Task: estimate the HSE06 result for AlBrCl$_{4}$ (C2/c).
Answer: calculated smallest valence-to-conduction band separation at the same k-point 3.21 eV

Task: estimate the r2SCAN result for Be$_{2}$ThTe$_{2}$Se$_{2}$ (Cccm).
Answer: D$_{calc}$ 6.34 g cm⁻³ and cohesive energy (E$_{coh}$) 4.32 eV atom⁻¹

Q: What does r2SCAN give for Li$_{5}$Ca$_{9}$(BO$_{3}$)$_{7}$F$_{2}$ (P1)?
A: The formation energy per atom is -3.03 eV atom⁻¹.

Q: What does r2SCAN, from the optical spectrum give for TiMoRe (P$\bar{3}$m1)?
A: The Drude plasma energy ħω_p is 6.16 eV.

Q: What does r2SCAN+rVV10 give for Sc$_{2}$Te$_{3}$ (Fddd)?
A: The formation energy per atom is -1.44 eV atom⁻¹.

Task: estimate the HSE06+D3 result for BrCl$_{3}$ (P2$_{1}$).
Answer: atomic volume 27.5 A^3/atom

Task: estimate the PBEsol result for ZrBeB (P6$_{3}$/mmc).
Answer: ω$_{ln}$ 35.9 meV, London penetration depth λ$_{L}$ in the clean limit 44 nm, clean-limit coherence length 655 nm and λ⟨ω²⟩ 891 meV²

Task: estimate the r2SCAN+rVV10 result for SnWO$_{4}$ (Pnma).
Answer: D$_{calc}$ 5.85 g cm⁻³ and cohesive energy (E$_{coh}$) 5.84 eV atom⁻¹

Task: estimate the r2SCAN with independent particles and r2SCAN's gap result for MgIn2S4 (P-3m1).
Answer: high-frequency dielectric constant ε$_{∞}$ in the independent-particle approximation 5.66 and polarization anisotropy of the absorption onset 0.45 eV

Q: What does a fit to the RPA's screening (on r2SCAN's bands) give for Ga3S4 (Pnnm)?
A: The screening parameter μ is 1.23 Å⁻¹.

Task: estimate the r2SCAN result for Cd$_{2}$ScTaO$_{6}$ (P2$_{1}$/c).
Answer: net magnetic moment μ 0.00 μB per atom

Task: estimate the r2SCAN result for VNiP (Pnma).
Answer: atomic volume 11.7 A^3/atom

Q: What does r2SCAN give for BaGaSbO (Pmc2$_{1}$)?
A: The electron effective mass m* is 0.34 m_e.

Task: estimate the HSE06 result for BaThP$_{2}$ (R$\bar{3}$m).
Answer: net magnetic moment μ 0.00 μB per atom

Task: estimate the r2SCAN result for La$_{2}$ZnO$_{4}$ (I4/mmm).
Answer: D$_{calc}$ 6.60 g cm⁻³, formation energy ΔE$_{cp}$ relative to the most competing phases 69 meV atom⁻¹ and cohesive energy (E$_{coh}$) 5.99 eV atom⁻¹

Task: estimate the rev-vdW-DF2 result for Ba$_{5}$Sb$_{2}$Te$_{4}$F$_{8}$ (Fmm2).
Answer: formation energy per atom -2.75 eV atom⁻¹

Task: estimate the r2SCAN result for CsRhPt$_{3}$P$_{2}$ (P4/nmm).
Answer: intermediate plasma frequency ω$_{p}$ normalized to the smallest ω$_{p}$ 10.0

Q: What does r2SCAN give for CaZn$_{3}$O$_{4}$ (Pm)?
A: The atomic volume is 13.0 A^3/atom.

Q: What does r2SCAN+rVV10 give for Ag$_{2}$BiInTe$_{4}$ (I$\bar{4}$2m)?
A: The D$_{calc}$ is 6.15 g cm⁻³, the formation energy ΔE$_{cp}$ relative to the most competing phases is 100 meV atom⁻¹ and the cohesive energy (E$_{coh}$) is 2.86 eV atom⁻¹.

Q: What does r2SCAN give for ScIr2B2 (P31)?
A: The formation energy per atom is -0.65 eV atom⁻¹.

Task: estimate the r2SCAN result for NbCuGe$_{2}$ (P4/nmm).
Answer: D$_{calc}$ 8.27 g cm⁻³, formation energy ΔE$_{cp}$ relative to the most competing phases -33 meV atom⁻¹, cohesive energy (E$_{coh}$) 4.80 eV atom⁻¹ and Fermi-level density of states 0.26 per eV per atom

Q: What does r2SCAN give for LiCaCd (Imm2)?
A: The atomic volume is 25.8 A^3/atom.

Task: estimate the r2SCAN result for CaMg$_{2}$Ag (Cmcm).
Answer: width of the photon-energy range with indefinite permittivity 0.00 eV, CIELAB chroma 7, lightness index L* 86, a* (CIE 1976 L*a*b*) 0.00, CIELAB b* -7 and smallest principal plasma frequency ħω_p 4.09 eV

Task: estimate the HSE06 result for GaF$_{3}$ (Pm$\bar{3}$m).
Answer: calculated E$_{g}$ 7.10 eV
Experimentally, GaF3 (rhombohedral, R-3c) has a band gap of 9.6 eV.